Simulation summary

Calculations on the reaction cyclo[C(CH2CH3)(O)CHCHCHCH]* + O* → cyclo[C(CH2CH3)(O)CCHCHCH]* + OH* on Ru(10-15) with harmonic transition-state theory on rev-vdW-DF2 (remark: this method missed its lab check on barriers) yield a log10 k_fwd (s⁻¹ per site, unit coverages) at 200 °C of -1.4, a log10 k_fwd (s⁻¹ per site, unit coverages) at 300 °C of 1.1, a log10 k_fwd (s⁻¹ per site, unit coverages) at 400 °C of 2.9 and a log₁₀(k_−1/s⁻¹), reverse step, per site with θ = 1 for each reacting adsorbate, T = 300 °C of 2.7.
With harmonic transition-state theory on optB88-vdW//rev-vdW-DF2, we obtain for the reaction Rh(acac)2* + O* → Rh(acac)* + CH3C(O)2CHC(CH3)O* on Rh(211) (acac: acetylacetonate) (remark: the same calculation in rev-vdW-DF2 missed its lab check on barriers; DFT didn't follow the whole path; further bonds break past the saddle) a log10 k_fwd (s⁻¹ per site, unit coverages) at 200 °C of -5.8, a log10 k_fwd (s⁻¹ per site, unit coverages) at 300 °C of -2.5, a log10 k_fwd (s⁻¹ per site, unit coverages) at 400 °C of -0.2 and a log₁₀(k_−1/s⁻¹), reverse step, per site with θ = 1 for each reacting adsorbate, T = 300 °C of 4.4.
With harmonic transition-state theory on r2SCAN+rVV10//rev-vdW-DF2, we obtain for the surface reaction SiH3SiH2_ads → SiH3_ads + SiH2_ads over Mo(321) (remark: the same calculation in rev-vdW-DF2 missed its lab check on barriers; an adsorbate has partly split; the barrier may be far too high, as the path may not begin at the reactant's lowest pose) a log10 of the forward rate coefficient in s⁻¹ at 200 °C of 3.7, a log10 of the forward rate coefficient in s⁻¹ at 300 °C of 5.3 and a log10 of the forward rate coefficient in s⁻¹ at 400 °C of 6.4.
Calculations on the reaction [CH3][N]1[Si]2[N]([CH3])[C]12[CH3]* → cyclo[C(CH3)N(CH3)SiN(CH3)]* on Ir(111) with harmonic transition-state theory on rev-vdW-DF2 (remark: this method missed its lab check on barriers; an earlier saddle may be higher; further bonds break past the saddle) yield a log10 of the forward rate coefficient in s⁻¹ at 200 °C of -1.0, a log10 of the forward rate coefficient in s⁻¹ at 300 °C of 0.7, a log10 of the forward rate coefficient in s⁻¹ at 400 °C of 1.9 and a log10 of the reverse rate constant in s⁻¹ at 300 °C of 7.9.